{"formula": "a-In–Ga–Zn–O with cation ratio In:Ga:Zn = 5:1:6", "case": "O atom (bonded to 1 In and 3 Zn; 2.11 Å from the defect) at interstitial H (charge +1; as a hydroxyl; nearest metals Zn at 2.5 Å, Zn at 2.5 Å, Zn at 2.5 Å, Zn at 2.6 Å and Zn at 2.8 Å)", "xc": "DFT (r2SCAN)", "remark": "not checked against measurements; a learned potential made the glass; includes a lasting rearrangement of the glass; without the cell's charged background, about 0.2 eV higher per unit of positive charge; with the core hole its sign may differ", "initial-state O 1s binding-energy shift (relative to its element's mean in the defect-free film) [eV]": 0.20, "initial-state O 1s binding-energy shift (relative to the same atom without the defect) [eV]": -0.02}
{"formula": "amorphous In-Ga oxide (In:Ga = 1:2)", "case": "O atom (bonded to 2 In and 2 Ga; to 1 In and 2 Ga without the defect; 2.43 Å from the defect) at an O vacancy holding one H (charge +1; as H on metal; the missing O was bonded to 3 Ga; nearest metals Ga at 1.7 Å, Ga at 1.9 Å, Ga at 2.2 Å, In at 3.2 Å and Ga at 3.7 Å)", "xc": "DFT (r2SCAN)", "remark": "not checked against measurements; a learned potential made the glass; includes a lasting rearrangement of the glass; without the cell's charged background, about 0.2 eV higher per unit of positive charge; with the core hole its sign may differ", "initial-state O 1s binding-energy shift (relative to its element's mean in the defect-free film) [eV]": 0.49, "initial-state O 1s binding-energy shift (relative to the same atom without the defect) [eV]": 0.32}
{"formula": "amorphous Ga2O3", "case": "O atom (bonded to 3 Ga; 3.55 Å from the defect) at interstitial H (charge -1; as a hydroxyl; nearest metals Ga at 2.4 Å, Ga at 2.4 Å, Ga at 2.6 Å, Ga at 2.6 Å and Ga at 2.6 Å)", "xc": "DFT (r2SCAN)", "remark": "not checked against measurements; a learned potential made the glass; metals trap two of the electrons; includes a lasting rearrangement of the glass; without the cell's charged background, about 0.2 eV higher per unit of positive charge; with the core hole its sign may differ", "initial-state O 1s binding-energy shift (relative to its element's mean in the defect-free film) [eV]": -0.45, "initial-state O 1s binding-energy shift (relative to the same atom without the defect) [eV]": 0.35}
{"formula": "amorphous In-Zn oxide (In:Zn = 5:1)", "case": "O atom (bonded to 3 In and 1 Zn; 3.57 Å from the defect) at an O vacancy (charge +2; the missing O was bonded to 2 In and 1 Zn; nearest metals Zn at 2.3 Å, In at 2.3 Å, In at 2.5 Å, Zn at 3.0 Å and Zn at 3.1 Å)", "xc": "DFT (r2SCAN)", "remark": "not checked against measurements; a learned potential made the glass; without the cell's charged background, about 0.2 eV higher per unit of positive charge; with the core hole its sign may differ", "initial-state O 1s binding-energy shift (relative to its element's mean in the defect-free film) [eV]": 0.25, "initial-state O 1s binding-energy shift (relative to the same atom without the defect) [eV]": -0.05}
{"formula": "non-crystalline In-Ga oxide of metal composition In:Ga = 3:1", "case": "O atom (bonded to 2 In and 1 Ga; 3.60 Å from the defect) at interstitial H (charge -1; as a hydroxyl; nearest metals Ga at 2.7 Å, Ga at 2.7 Å, In at 2.8 Å, In at 2.8 Å and Ga at 3.2 Å)", "xc": "DFT (r2SCAN)", "remark": "not checked against measurements; a learned potential made the glass; metals trap two of the electrons, and in HSE06 such forms are almost never as stable as charge +1; includes a lasting rearrangement of the glass; without the cell's charged background, about 0.2 eV higher per unit of positive charge; with the core hole its sign may differ", "initial-state O 1s binding-energy shift (relative to its element's mean in the defect-free film) [eV]": 0.01, "initial-state O 1s binding-energy shift (relative to the same atom without the defect) [eV]": 0.10}
{"formula": "amorphous In-Ga oxide (In:Ga = 1:5)", "case": "O atom (neighbours Ga at 1.84 Å (which has 4 O), Ga at 1.96 Å (5 O), In at 2.12 Å (5 O)), defect-free, quenched sample 7", "xc": "DFT (r2SCAN)", "remark": "not checked against measurements; a learned potential made the glass", "initial-state O 1s binding-energy shift (relative to its element's mean in the defect-free film) [eV]": -0.16}
{"formula": "amorphous In-Ga-Zn oxide (In:Ga:Zn = 1:1:2)", "case": "O atom (bonded to 2 In and 2 Zn; 2.84 Å from the defect) at interstitial H (charge -1; as a hydroxyl; nearest metals Zn at 2.5 Å, Zn at 2.5 Å, Zn at 2.7 Å, Ga at 2.8 Å and In at 3.1 Å)", "xc": "DFT (r2SCAN)", "remark": "not checked against measurements; a learned potential made the glass; it may ionize in a larger cell; metals trap two of the electrons, and in HSE06 such forms are almost never as stable as charge +1; includes a lasting rearrangement of the glass; without the cell's charged background, about 0.2 eV higher per unit of positive charge; with the core hole its sign may differ", "initial-state O 1s binding-energy shift (relative to its element's mean in the defect-free film) [eV]": -0.15, "initial-state O 1s binding-energy shift (relative to the same atom without the defect) [eV]": -0.16}
{"formula": "non-crystalline In-Ga oxide of metal composition In:Ga = 2:1", "case": "O atom (bonded to 2 In and 2 Ga; 3.44 Å from the defect) at interstitial H (charge -1; as a hydroxyl; nearest metals Ga at 2.6 Å, In at 2.7 Å, In at 2.7 Å, In at 2.8 Å and Ga at 3.0 Å)", "xc": "DFT (r2SCAN)", "remark": "not checked against measurements; a learned potential made the glass; it may ionize in a larger cell; metals trap two of the electrons, and in HSE06 such forms are almost never as stable as charge +1; without the cell's charged background, about 0.2 eV higher per unit of positive charge; with the core hole its sign may differ", "initial-state O 1s binding-energy shift (relative to its element's mean in the defect-free film) [eV]": 0.19, "initial-state O 1s binding-energy shift (relative to the same atom without the defect) [eV]": 0.00}
{"formula": "non-crystalline In-Zn oxide of metal composition In:Zn = 1:3", "case": "O atom (bonded to 4 Zn; 2.79 Å from the defect) at an O vacancy holding one H (charge +1; as H on metal; the missing O was bonded to 1 In and 3 Zn; nearest metals Zn at 1.8 Å, In at 2.1 Å, Zn at 2.5 Å, Zn at 2.6 Å and Zn at 2.9 Å)", "xc": "DFT (r2SCAN)", "remark": "not checked against measurements; a learned potential made the glass; without the cell's charged background, about 0.2 eV higher per unit of positive charge; with the core hole its sign may differ", "initial-state O 1s binding-energy shift (relative to its element's mean in the defect-free film) [eV]": 0.04, "initial-state O 1s binding-energy shift (relative to the same atom without the defect) [eV]": 0.25}
{"formula": "a-InGaZnO4 obtained at a quenching rate of 270 K ps⁻¹", "case": "O atom (bonded to 1 In, 2 Ga and 1 Zn; 3.44 Å from the defect) at interstitial H (charge +1; as a hydroxyl; nearest metals Zn at 2.3 Å, Zn at 2.6 Å, In at 2.7 Å, Ga at 2.7 Å and Zn at 2.7 Å)", "xc": "DFT (r2SCAN)", "remark": "not checked against measurements; a learned potential made the glass; without the cell's charged background, about 0.2 eV higher per unit of positive charge; with the core hole its sign may differ", "initial-state O 1s binding-energy shift (relative to its element's mean in the defect-free film) [eV]": 0.83, "initial-state O 1s binding-energy shift (relative to the same atom without the defect) [eV]": 0.16}
{"formula": "non-crystalline Ga-Zn oxide of metal composition Ga:Zn = 2:1", "case": "O atom (bonded to 2 Ga and 1 Zn; 3.58 Å from the defect) at an O vacancy (charge 0; the missing O was bonded to 3 Ga; nearest metals Ga at 1.5 Å, Ga at 1.9 Å, Ga at 2.2 Å, Ga at 3.1 Å and Zn at 3.4 Å)", "xc": "DFT (r2SCAN)", "remark": "not checked against measurements; a learned potential made the glass; includes a lasting rearrangement of the glass; with the core hole its sign may differ", "initial-state O 1s binding-energy shift (relative to its element's mean in the defect-free film) [eV]": 0.06, "initial-state O 1s binding-energy shift (relative to the same atom without the defect) [eV]": 0.04}
{"formula": "amorphous In-Zn oxide (In:Zn = 2:1)", "case": "O atom (bonded to 3 In and 1 Zn; 3.17 Å from the defect) at interstitial H (charge -1; as H on metal; nearest metals In at 1.9 Å, In at 1.9 Å, In at 2.5 Å, In at 3.1 Å and In at 3.4 Å)", "xc": "DFT (r2SCAN)", "remark": "not checked against measurements; a learned potential made the glass; the structure isn't a minimum in HSE06; usually not the lowest form at this charge; includes a lasting rearrangement of the glass; without the cell's charged background, about 0.2 eV higher per unit of positive charge; with the core hole its sign may differ", "initial-state O 1s binding-energy shift (relative to its element's mean in the defect-free film) [eV]": 0.43, "initial-state O 1s binding-energy shift (relative to the same atom without the defect) [eV]": 0.15}